compound, case, functional, remark, result
the gas-phase ion-pair formation e⁻ + WO2H2 → WO2H⁺ + H⁻ + e⁻, -, r2SCAN-D4//ωB97X-D3(BJ), not checked against measurements, thermochemical threshold energy at 0 K 11.74 eV
H interstitial in amorphous In-Zn-O (In:Zn = 1:5), average over sites, HSE06 + transition-state theory with r2SCAN prefactors, a learned potential made the glass; not checked against measurements; in r2SCAN it would probably ionise first at some sites; a larger cell would probably lower r2SCAN's barrier at some sites, "log10 of the lowest-barrier hop's rate per second (charge -1, H moves among the metals, at 100 °C) 0.2; log10 of the lowest-barrier hop's rate per second (charge -1, H moves among the metals, at 250 °C) 4.0; log10 of the lowest-barrier hop's rate per second (charge -1, H moves among the metals, at 400 °C) 6.0"
"dissociative electron ionisation of an isolated YCl2(NCO) molecule into YCl(NCO)⁺, atomic chlorine and 2 outgoing electrons", -, CCSD(T)//ωB97X-D3(BJ), not checked against measurements, thermochemical threshold energy at 0 K 11.82 eV
TaO(OH)3(H2O)2 + C4H4O4 = Ta(C4H2O4)(OH)3(H2O) + 2 H2O (aqueous), "ligand, in any protonation state: maleate", LC-ωPBE-D3(BJ)/SMD//B3LYP-D4 with no outer waters, "not checked against measurements, and ωB97M-V/SMD's mean absolute error on binding constants is 8.1 log units", log10 of the equilibrium constant at 25 °C 7.9